| compound | space group | method | remark | enthalpy of formation [eV atom⁻¹] |
|---|---|---|---|---|
| Ta2FeS6 | C2/m | DFT-HSE06 | doubtful: it includes the strain energy of another functional's geometry | -0.92 |
| Ni2IrLa | R3m | DFT-PBEsol | - | -0.32 |
| Ag4RuY5 | P4/mmm | MACE-MPA-0 (machine-learned potential) | - | -0.36 |
| Zr2VMo2Ir | Cmcm | DFT-PBEsol | - | -0.39 |
| Sn2NbHfS8 | Pm | r2SCAN+D3(BJ) | - | -1.03 |
| ZrPtSi | P-62m | DFT-r2SCAN | - | -1.18 |
| La5NS4 | I4/mmm | r2SCAN+SOC | doubtful: it includes the strain energy of another functional's geometry | -2.22 |
| CoRuMgSi | F-43m | PET-OMat-S (machine-learned potential) | - | -0.32 |
| Sn2CdPbSeS3 | Cm | DFT-PBEsol | - | -0.48 |
| Al3LaS6 | R3 | DFT-PBEsol | - | -1.29 |
| IrCo2AlY2 | C2/m | DFT-PBEsol | - | -0.53 |
| Cd2Zn2Ca3 | Immm | PET-MAD-S 1.6 (machine-learned potential) | - | -0.30 |
| ordered Sn0.5Si0.25Ge0.25 | P63mc | DFT-PBEsol | - | 0.07 |
| BiAu4Na2Rb6Sb3 | Cm | PET-OMat-S+D3(BJ) (machine-learned potential) | - | -0.40 |
| AlCu2Pt | I-4m2 | rev-vdW-DF2 | doubtful: it includes the strain energy of another functional's geometry | -0.48 |
| AlAgSTe | Cc | PET-OMat-S (machine-learned potential) | - | -0.54 |